formula, space group, theory, result
La4As3S, "P2/c, no. 13", r2SCAN+rVV10, nearest neighbours (La–As) 3.04 Å; nearest neighbours (La–S) 3.04 Å
Ba3GeSe5, "Pnma, no. 62", r2SCAN+rVV10, nearest neighbours (Ge–Se) 2.32 Å; nearest neighbours (Ba–Se) 3.14 Å
Sc2TlCsS4, "P-6m2, no. 187", DFT (r2SCAN), nearest neighbours (Sc–S) 2.62 Å; nearest neighbours (Tl–S) 3.20 Å; nearest neighbours (Cs–S) 3.42 Å
Ir4YB4, "P4_2/n, no. 86", DFT (r2SCAN), nearest neighbours (B–B) 1.84 Å; nearest neighbours (Ir–B) 2.08 Å; nearest neighbours (Y–B) 2.87 Å
Tc2Ac3O10, "C2/m, no. 12", DFT (r2SCAN), nearest neighbours (Tc–O) 1.85 Å; nearest neighbours (Ac–O) 2.47 Å
TiTaCrMn, F-43m, DFT (r2SCAN), nearest neighbours (Ta–Cr) 2.64 Å; nearest neighbours (Ti–Cr) 2.64 Å; nearest neighbours (Ti–Mn) 2.64 Å
VRb6Cl8, "Fm-3m, no. 225", r2SCAN+U+rVV10, nearest neighbours (V–Cl) 2.56 Å; nearest neighbours (Rb–Cl) 3.21 Å
Fe4VHf, "F-43m, no. 216", DFT (r2SCAN), nearest neighbours (Fe–Fe) 2.43 Å; nearest neighbours (Hf–Fe) 2.86 Å; nearest neighbours (V–Fe) 2.86 Å